DFT results

Calculations on Zr incorporated on the Ta sublattice (4-fold site) in Ta10Ge5Si in F222 (1-in-20 replacement) with MACE-MPA-0 (machine-learned potential) yield a ΔE_sub of -0.01 eV.